Calculated properties

AlGaMgGe (Pm, no. 6) was studied in r2SCAN, where its mean Bader charge on magnesium atoms equals 1.57 e, its mean Bader charge on gallium atoms equals -0.88 e, its mean Bader charge on aluminum atoms equals 0.82 e and its mean Bader charge on germanium atoms equals -1.51 e.
Within r2SCAN+rVV10, mitrofanovite Pt₃Te₄ (R3̄m, no. 166) is found to have a mean Bader charge on platinum atoms of -0.40 e and a mean Bader charge on tellurium atoms of 0.30 e.
MoGa₂MnO₈ (Cmmm, no. 65) was studied in r2SCAN+U, where its mean Bader charge on manganese atoms equals 2.05 e, its mean Bader charge on gallium atoms equals 2.05 e, its mean Bader charge on molybdenum atoms equals 2.97 e and its mean Bader charge on oxygen atoms equals -1.14 e.
Within r2SCAN, Ga₄Pd₂RuCa (R3̄m, no. 166) is found to have a mean Bader charge on calcium atoms of 1.39 e, a mean Bader charge on ruthenium atoms of -0.62 e, a mean Bader charge on palladium atoms of -0.79 e and a mean Bader charge on gallium atoms of 0.20 e.
WTa₄Ti (C2/m, no. 12) was studied in r2SCAN, where its mean Bader charge on titanium atoms equals 1.14 e, its mean Bader charge on tantalum atoms equals -0.01 e and its mean Bader charge on tungsten atoms equals -1.11 e.
Ag2HfF6 (P42/mnm) was studied in r2SCAN, where its mean Bader charge on silver atoms equals 0.83 e, its mean Bader charge on hafnium atoms equals 2.91 e and its mean Bader charge on fluorine atoms equals -0.76 e.
Within r2SCAN+rVV10, SnMg₂Rb₃Br₉ (P3̄m1, no. 164) is found to have a mean Bader charge on rubidium atoms of 0.89 e, a mean Bader charge on magnesium atoms of 1.71 e, a mean Bader charge on tin atoms of 1.24 e and a mean Bader charge on bromine atoms of -0.81 e.
AgCuPd₂ (R3̄m, no. 166) was studied in r2SCAN, where its mean Bader charge on palladium atoms equals -0.18 e, its mean Bader charge on copper atoms equals 0.25 e and its mean Bader charge on silver atoms equals 0.11 e.
Within r2SCAN, Ti2CrSi6 (C222) is found to have a mean Bader charge on titanium atoms of 1.23 e, a mean Bader charge on chromium atoms of 0.51 e and a mean Bader charge on silicon atoms of -0.49 e.
Within r2SCAN, Tb3Co2Ge4 (C2/m) is found to have a mean Bader charge on terbium atoms of 1.50 e, a mean Bader charge on cobalt atoms of -0.35 e and a mean Bader charge on germanium atoms of -0.95 e.
Within r2SCAN, SnLi₄SiO₆ (C2, no. 5) is found to have a mean Bader charge on lithium atoms of 0.90 e, a mean Bader charge on tin atoms of 2.52 e, a mean Bader charge on silicon atoms of 3.29 e and a mean Bader charge on oxygen atoms of -1.57 e.
Within r2SCAN, InNi₂Sr (R3m, no. 160) is found to have a mean Bader charge on strontium atoms of 1.32 e, a mean Bader charge on nickel atoms of -0.56 e and a mean Bader charge on indium atoms of -0.20 e.
GaScO₃ (P6₃cm, no. 185) was studied in r2SCAN, where its mean Bader charge on scandium atoms equals 2.12 e, its mean Bader charge on gallium atoms equals 1.97 e and its mean Bader charge on oxygen atoms equals -1.37 e.
Zr6IrPd5 (Immm) was studied in r2SCAN, where its mean Bader charge on zirconium atoms equals 1.55 e, its mean Bader charge on iridium atoms equals -2.26 e and its mean Bader charge on palladium atoms equals -1.40 e.
ZrPu₂K₃S₆ (C2/m, no. 12) was studied in r2SCAN+rVV10, where its mean Bader charge on potassium atoms equals 0.80 e, its mean Bader charge on plutonium atoms equals 1.72 e, its mean Bader charge on zirconium atoms equals 2.11 e and its mean Bader charge on sulfur atoms equals -1.32 e.
Within r2SCAN+rVV10, GdICl₂ (C2/m, no. 12) is found to have a mean Bader charge on gadolinium atoms of 2.03 e, a mean Bader charge on iodine atoms of -0.61 e and a mean Bader charge on chlorine atoms of -0.71 e.